Computed values

Q: What does DFT-r2SCAN give for Sr2IrPt3Si4 (space group P-4m2)?
A: The iridium 5d occupation number per atom is 8.2, the occupied Ir 5d band center relative to the Fermi level is -3.46 eV, the platinum 5d occupation number per atom is 9.0, the occupied Pt 5d band center relative to the Fermi level is -4.40 eV, the silicon 3p occupation number per atom is 3.0 and the occupied Si 3p band center relative to the Fermi level is -3.96 eV.

Q: What does DFT-r2SCAN give for Ag4AuIn (space group Cmmm)?
A: The silver 4d occupation number per atom is 9.9, the occupied Ag 4d band center relative to the Fermi level is -4.87 eV, the gold 5d occupation number per atom is 9.7, the occupied Au 5d band center relative to the Fermi level is -4.76 eV, the indium 5s occupation number per atom is 1.4 and the occupied In 5s band center relative to the Fermi level is -5.83 eV.

Task: estimate the r2SCAN+U result for Na4ZnCr3O8 (space group R-3m).
Answer: zinc 3d occupation number per atom 9.9, occupied Zn 3d band center relative to the Fermi level -5.14 eV, chromium 3d occupation number per atom 4.1, occupied Cr 3d band center relative to the Fermi level -2.60 eV, oxygen 2p occupation number per atom 5.1 and occupied O 2p band center relative to the Fermi level -3.34 eV

Task: estimate the DFT-r2SCAN result for La2Rh2Zn15 (space group R-3m).
Answer: lanthanum 5d occupation number per atom 3.0, occupied La 5d band center relative to the Fermi level -2.18 eV, lanthanum 4f occupation number per atom 0.2, occupied La 4f band center relative to the Fermi level -1.58 eV, rhodium 4d occupation number per atom 8.7 and occupied Rh 4d band center relative to the Fermi level -2.18 eV

Task: estimate the DFT-r2SCAN result for EuSbO2Br (space group Cmcm).
Answer: antimony 5p occupation number per atom 1.6, centre of gravity of the occupied Sb 5p states with respect to the top of the valence band -6.53 eV, oxygen 2p occupation number per atom 4.8, centre of gravity of the occupied O 2p states with respect to the top of the valence band -6.04 eV, bromine 4p occupation number per atom 5.4 and centre of gravity of the occupied Br 4p states with respect to the top of the valence band -5.23 eV

Task: estimate the r2SCAN+U result for Cu2MnTi3(PO4)6 (space group P1).
Answer: copper 3d occupation number per atom 9.5, occupied Cu 3d band center relative to the Fermi level -2.87 eV, manganese 3d occupation number per atom 4.8, occupied Mn 3d band center relative to the Fermi level -4.61 eV, titanium 3d occupation number per atom 1.9 and occupied Ti 3d band center relative to the Fermi level -5.84 eV

Task: estimate the r2SCAN+U result for Tl2PbPu3O12 (space group P-1).
Answer: lead 6p occupation number per atom 0.7, centre of gravity of the occupied Pb 6p states with respect to the top of the valence band -3.33 eV, plutonium 6d occupation number per atom 1.6, centre of gravity of the occupied Pu 6d states with respect to the top of the valence band -3.70 eV, plutonium 5f occupation number per atom 4.7 and centre of gravity of the occupied Pu 5f states with respect to the top of the valence band -2.09 eV

Task: estimate the DFT-r2SCAN result for Sc6Ni5Zn (space group Cmmm).
Answer: scandium 3d occupation number per atom 2.0, occupied Sc 3d band center relative to the Fermi level -2.07 eV, nickel 3d occupation number per atom 8.9, occupied Ni 3d band center relative to the Fermi level -2.07 eV, zinc 3d occupation number per atom 9.9 and occupied Zn 3d band center relative to the Fermi level -7.52 eV

Task: estimate the DFT-r2SCAN result for NiAuSe2 (space group P6_3/mmc).
Answer: nickel 3d occupation number per atom 8.6, occupied Ni 3d band center relative to the Fermi level -2.61 eV, gold 5d occupation number per atom 9.6, occupied Au 5d band center relative to the Fermi level -3.36 eV, selenium 4p occupation number per atom 4.5 and occupied Se 4p band center relative to the Fermi level -3.73 eV

Q: What does r2SCAN+U give for Li3MnSiO4(CO3) (space group P2_1/m)?
A: The oxygen 2p occupation number per atom is 5.0 and the centre of gravity of the occupied O 2p states with respect to the top of the valence band is -3.49 eV.

Q: What does DFT-r2SCAN give for Ta10Ge6B (space group P-31m)?
A: The tantalum 5d occupation number per atom is 4.1, the occupied Ta 5d band center relative to the Fermi level is -3.05 eV, the germanium 4s occupation number per atom is 1.2, the occupied Ge 4s band center relative to the Fermi level is -10.25 eV, the germanium 4p occupation number per atom is 2.9 and the occupied Ge 4p band center relative to the Fermi level is -4.40 eV.

Q: What does DFT-r2SCAN give for Na2Zn2S3 (space group C2/c)?
A: The zinc 3d occupation number per atom is 10, the centre of gravity of the occupied Zn 3d states with respect to the top of the valence band is -6.08 eV, the sulfur 3p occupation number per atom is 5.3 and the centre of gravity of the occupied S 3p states with respect to the top of the valence band is -1.99 eV.